We ran rigid-ion Morse (force field) on ilmenite-type ZnSnO3 (R-3) (+1.2% uniaxial strain along [0001]) and found that its volume is 11.3 Å³ per atom.